r²SCAN+rVV10 run on InSb(100)/monoclinic ZrO2(11-1) stack finished: separation work = 0.52 J m⁻², smallest cross-interface atomic separation = 2.25 Å, interface dipole barrier = 0.54 eV
r²SCAN+rVV10 run on TiSb2(101)/YF3(010) stack (remark: this method failed a lab check: work of separation) finished: separation work = 0.63 J m⁻²
r²SCAN+rVV10 run on Sr3Ti2O7(001)/InSbS3(001) stack finished: separation work = 0.31 J m⁻², smallest cross-interface atomic separation = 2.99 Å, interface dipole barrier = -0.79 eV
r²SCAN+rVV10 run on CuGaS2(110)/Y2SiO5(20-1) stack finished: separation work = 0.78 J m⁻², smallest cross-interface atomic separation = 1.84 Å, interface dipole barrier = 1.60 eV
r²SCAN+rVV10 run on Ir(001) coating on ZnF2(110) (remark: this method failed a lab check: a work of adhesion's change between two substrates) finished: ideal work of separation (W_sep) = 0.88 J m⁻², W_adh (upper limit 2 × metal surface energy) = 0.88 J m⁻², contact angle (CA) = 139 deg
r²SCAN+rVV10 run on Tl(0001) coating on KBr(001) (remark: this method failed a lab check: a work of adhesion's change between two substrates) finished: ideal work of separation (W_sep) = 0.25 J m⁻², W_adh (upper limit 2 × metal surface energy) = 0.25 J m⁻², contact angle (CA) = 117 deg
r²SCAN+rVV10 run on Mg(0001) on YF3(010) (β-YF3 structure) (remark: this method failed a lab check: a work of adhesion's change between two substrates) finished: ideal work of separation (W_sep) = 0.28 J m⁻², W_adh (upper limit 2 × metal surface energy) = 0.28 J m⁻², contact angle (CA) = 126 deg
r²SCAN+rVV10 run on Mg2Ge(111)/Fe2O3(0001) stack finished: separation work = 2.34 J m⁻², smallest cross-interface atomic separation = 1.95 Å, interface dipole barrier = -0.43 eV